DFT results

We ran PBEsol on Al2Ga4As5P [Cm, No. 8] and found that its energy of formation is -0.36 eV per atom. We ran HSE06 on Cd8S6SeTe [R3m, No. 160] and found that its energy of formation is -0.74 eV per atom. When Hf2TiInC [P4/mmm] is calculated with SCAN, the energy of formation is -0.63 eV per atom. When TcBa2H7 [Cm, No. 8] is calculated with vdW-DF-cx, the energy of formation is -0.55 eV per atom. When Al2Au2Se3S [Pm, No. 6] is calculated with PET-MAD-S 1.6+D3(BJ) (machine-learned potential), the energy of formation is -0.69 eV per atom. When Pt2IrCr3Zr6 [Cmmm, No. 65] is calculated with HSE06 (remark: doubtful), the energy of formation is -0.41 eV per atom. We ran vdW-DF-C09 on SnSrSe2 [Cm, No. 8] (remark: doubtful) and found that its energy of formation is -1.41 eV per atom. We ran LDA on H2InI5 [P1, No. 1] (remark: doubtful: it includes the strain energy of another functional's geometry) and found that its energy of formation is -0.55 eV per atom. We ran MACE-MPA-0 (machine-learned potential) on YMgAl4 [F-43m] and found that its energy of formation is -0.25 eV per atom. When Y3N2 [P-3m1] is calculated with LDA, the energy of formation is -1.69 eV per atom. When TiHf2C3 [I4/mmm, No. 139] is calculated with r2SCAN+SOC, the energy of formation is -1.06 eV per atom. When Mg7S3Te4 [Imm2] is calculated with PBEsol, the energy of formation is -1.04 eV per atom.